L12 FePd3 [Pm-3m], (311) surface, 6.9 Å film / PBEsol / density of states within about 0.2 eV of the Fermi level 0.835 states/eV per atom / spin polarisation near the Fermi level -43.07 % / largest spin moment on one atom 3.328 μB
chalcopyrite CdSnP2 [I-42d], Se substituting for Cd, 12.5% Se / HSE06 / calculated widest gap near the Fermi level 0.959 eV / calculated gap between filled and empty levels 0.959 eV; vs experimental value: undoped CdSnP2 (chalcopyrite, I-42d): band gap 1.17 eV
rhombohedral Ni₂CuSn₄ intermetallic [R3̄m], (0001) surface plane, film thickness 8.6 Å / r2SCAN / mean distance to the nearest neighbour 2.556 Å / distance between the film's outermost nuclei 6.819 Å / shortest distance between two atoms 2.469 Å
monoclinic CGe₂Si₂Sn [Cm] / PET-OMAD-S (machine-learned potential) / volume 19 Å³ per atom